compound, symmetry, system, theory, heat of formation [eV per atom], experiment
Be(N3)Cl, "P1, No. 1", nonmagnetic calculation, r2SCAN+rVV10, -0.45, -
rubidium barium scandium bromide RbBaScBr6, "P2_1, No. 4", -, r2SCAN+rVV10, -2.19, -
Li-Zr-Bi compound Li2ZrBi2, "P-3m1, No. 164", -, r2SCAN+rVV10, -0.49, -
TeSeO4, "Cc, No. 9", -, r2SCAN+rVV10, -0.89, -
CuGaGe2P4, P-42c, -, r2SCAN, -0.24, -
zirconium indium lead carbide Zr2In2Pb5C, "R-3m, No. 166", -, r2SCAN, -0.28, -
sodium calcium scandium fluoride NaCaScF6, "P3, No. 143", -, HSE06, -3.80, -
Ba2OS, "R-3m, No. 166", -, r2SCAN+rVV10, -2.55, -
InS, Pbca, -, r2SCAN, -0.70, InS (Pnnm): formation enthalpy = -33 kcal/mol (298 K)
MgBe2V2O8, P-3, -, r2SCAN, -2.76, -
PaRu2Ga, Fm-3m, -, r2SCAN, -0.53, -
MgBeC, P4/nmm, -, r2SCAN, 0.04, -